DFT results

TiCl3 (P-1)
functional: r2SCAN+U+rVV10
largest spin moment within a sphere: 0.82 μB

Ca3Nb4O12F2 (R-3m)
functional: r2SCAN shifted to the HSE06 gap
onset of direct absorption at 1 per μm: 4.60 eV
calculated onset above band gap: 0.39 eV
onset of direct absorption at 10 per μm: 5.08 eV
direct absorption at 589 nm: 0.00 per μm
efficiency of an ideal solar cell 0.5 μm thick by direct absorption: 0.0 %

Ca6PbO8 (Fm-3m)
functional: DFT (r2SCAN)
energy above hull: 25 meV/atom
cohesive energy: 5.33 eV/atom
density: 4.34 g/cm³
formation energy with spin-orbit coupling: -2.779 eV/atom

ZrAu3 (Pmmn)
functional: DFT (r2SCAN)
plasma frequency: 4.35 eV
rms Fermi velocity: 5.25 ×10⁵ m/s
resistivity times mean free path: 14.2 ×10⁻¹⁶ Ω m²
lowest plasma frequency: 3.61 eV
highest plasma frequency: 5.27 eV
resistivity times mean free path along best axis: 9.65 ×10⁻¹⁶ Ω m²